Simulation summary

V_O defect in the vicinity of the interface between Al2O3 and the In-terminated (001) surface of InP, 0.1 Å into the amorphous Al2O3 from interface 1, the upper cation-terminated (001) face of InP against Al2O3, at a site bonded to 1 Al + 2 In
functional: HISS
remark: one site in one model; a metastable level in HSE06; includes a wider rearrangement of the stack; not converged with the cell's size; a lower structure may be missing; the same calculation in HSE06 missed its lab check
transition level above valence band of InP (+2/+1): 0.77 eV